Calculated properties

| Compound | System | Method | Remark | Result |
|---|---|---|---|---|
| Ni on the Mo site at the coincidence interface between tetragonal MoSi₂(110) and Ti-terminated TiN(111) | 0.71 nm² of interface per solute atom, surface cell ratio 4:9, relative rotation 0.1°, residual TiN strain 0.9% / 0.6% | DFT-r2SCAN | not checked against measurements; an idealized interface, with no sites tried inside the TiN; the conductor would break within itself first | free-surface segregation energy from a substitutional site in bulk MoSi2 (negative if bound) (solute on the TiN fracture surface) -0.44 eV |
| Mn_Si at the coincidence interface of tetragonal MoSi₂(110) with 3C-SiC(111) terminated by Si | 0.71 nm² of interface per solute atom, surface cell ratio 4:9, relative rotation 0.1°, residual SiC strain -2% / -2.3% | DFT-r2SCAN | not checked against measurements; an idealized interface, with no sites tried inside the SiC; includes a transfer of charge that parted faces wouldn't have | free-surface segregation energy from a substitutional site in bulk MoSi2 (negative if bound) (solute on the SiC fracture surface) -0.31 eV |